| crystal | space group | system | theory | surface energy [J/m²] | measured |
|---|---|---|---|---|---|
| (213̄0)-oriented AlCOSc surface | P6₃mc, #186 | - | DFT (r2SCAN) | 1.98 | - |
| (211)-oriented Rh2O3(II)-type Fe₂O₃ surface | - | - | r2SCAN+U | 1.27 | Fe2O3 (haematite, R-3c): mean surface energy 1.357 J/m² (surface free energy in vacuo) |
| Zr₂Ti₃Ge₄ (zirconium titanium germanide) | P2₁/c, #14 | (001)-oriented surface | DFT (r2SCAN) | 1.99 | - |
| SmRh₃C (samarium rhodium carbide) | Pm3̄m, #221 | (111)-oriented surface | DFT (r2SCAN) | 1.74 | - |